Simulation summary

The reaction O-H* + MoCl5 → O-MoCl4* + HCl at a full inhibitor layer of dichlorodimethylsilane (bound by SiMe2Cl2 + H* → SiC2H6Cl* + HCl; 2.8 per nm²) on amorphous SiO2 with 4.1 OH per nm² (1.45 nm² cell, gas at 10 Pa) was studied in transition-state theory on r2SCAN+rVV10 (remark: not checked against measurements; one patch of a glass that a learned potential made; the slab has a lower form; with estimated vibrations), where its log10 of the net rate per site in s⁻¹ at 250 °C, ignoring competing reactions equals -9.2, its log10 of the net rate per site in s⁻¹ at 400 °C, ignoring competing reactions equals -7.6 and its log10 of the net rate per site in s⁻¹ at 550 °C, ignoring competing reactions equals -6.5.